When Au7InGa3Rh3O14 [P63] is calculated with DFT-r2SCAN, the magnetization M is 0.00 μB per atom.
When Nb3V3O8 [P21/m] is calculated with r2SCAN+U, the magnetization M is 0.00 μB per atom.
When KBa2SrPOTe [Imm2] (element: Ba) is calculated with r2SCAN+rVV10, harmonic, the min ω_opt(Γ) (r2SCAN, < 0 if imaginary) is 41 cm-1, the highest q = 0 phonon frequency from the analytic part of the r2SCAN dynamical matrix is 306 cm-1, the min. cell-doubling phonon freq. (r2SCAN, imaginary as negative) is 19 cm-1, the wavenumber of the largest imaginary mode at the r²SCAN level (written as negative, 0 if absent) is 0 cm-1, the phonon cutoff frequency from r2SCAN is 432 cm-1 and the first moment of the normalized r2SCAN phonon density of states is 132 cm-1.
We ran DFT-r2SCAN on Cu3Ag3Sn4Si6P12 [R3m] and found that its heat of formation is -0.15 eV/atom.
When Rb5PdO2Te [P4/mmm] is calculated with HSE06 with independent particles, at long wavelengths, the zero-frequency IPA birefringence from the HSE06 band structure is 0.103 and the independent-particle refractive index n(λ → ∞) from the HSE06 band structure is 1.89.
When Ba2HgGe [Fm-3m] is calculated with DFT-HSE06, the calculated band-gap energy is 0.00 eV.
We ran DFT-PBEsol on ThOs4As10P2 [C2/m] and found that its heat of formation is -0.43 eV/atom.
Experimentally, MoSe2 (P63/mmc) has a smallest direct gap of 1.57 eV (300 K, A exciton transition energy, exciton binding not added). When 2H-MoSe2 [P63/mmc] is calculated with r2SCAN+D4, the calculated direct gap E_g^dir is 1.41 eV.